First-principles data

When the calcium indium lead chloride CaIn2PbCl6 in R3, No. 146 is calculated with DFT-LDA, the CBM effective mass is 1.30 m_0.

We ran rev-vdW-DF2 on the zirconium vanadium nitride ZrV2N3 in P4/nmm, No. 129 and found that its electronic density of states near the Fermi level (within about 0.4 eV) is 0.726 states/eV per atom.